Simulation summary

With r2SCAN, we obtain for nickel replacing ruthenium at a Σ9 (221)/[1-10] symmetrical tilt grain boundary in RuAl with the CsCl structure (GB solute coverage = 3.75 atoms nm⁻²) (remark: the solute's site lies off the boundary plane) a smallest distance between an nickel atom and any aluminum atom of 2.28 Å, a smallest distance between an nickel atom and any ruthenium atom of 2.85 Å, a Bader partial charge on the Ni solute of -1.32 e and a GB expansion along the plane normal, referenced to the clean GB of -0.06 Å.